First-principles data

ferroelectric orthorhombic (Pca2_1) ZrO2(111) sandwiched between short-circuited Ni(111) electrodes, 6 cation planes thick, fcc Ni strained to fit the film, abrupt single-domain model, polarization counted from cubic fluorite, planes counted from the interface that the polarization points away from | r2SCAN+rVV10 (remark: not checked against measurements) | out-of-plane polar displacement of cations relative to anions in cation layer 1: 0.16 Å | out-of-plane polar displacement of cations relative to anions in cation layer 2: 0.17 Å | out-of-plane polar displacement of cations relative to anions in cation layer 3: 0.18 Å | out-of-plane polar displacement of cations relative to anions in cation layer 4: 0.17 Å | out-of-plane polar displacement of cations relative to anions in cation layer 5: 0.18 Å | out-of-plane polar displacement of cations relative to anions in cation layer 6: 0.20 Å
RuAl in Pm-3m, Co-on-Al substitution (Co(Al)), Δμi ≤ 0 and vacancy E_f ≥ 0 as the only bounds on the rich limits, no limits from other compounds | RPBE on r2SCAN geometries (remark: not checked against measurements) | Co impurity formation energy in the Ru-rich limit, referenced to bulk Co: 0.66 eV | Co impurity formation energy in the Al-rich limit, referenced to bulk Co: 1.93 eV
HfSiO4 in I41/amd, N on O's site, charge +2, spin 1/2, about C1 symmetry, nucleus: Si with 3 O at 1.59 to 1.60 Å and 1 N at 1.84 Å, 1.84 Å from the atom with the most spin | DD-PBE0 on HSE06 geometries (remark: a lower, rearranged state exists; the isotropic part lacks core polarization) | isotropic HFCC of ²⁹Si: 22.6 MHz | b(²⁹Si) (A∥ = a + 2b): 0.14 MHz
gas-phase reaction IrH(PF3)4 → Ir(PF3)4 + H | a collision-limit estimate on ωB97M(2)//PBE0-D3(BJ) with Lindemann falloff (remark: not checked against measurements) | upper-limit log10 k (k in s⁻¹) at 300 °C with 100 Pa of N2 as bath gas: -14.4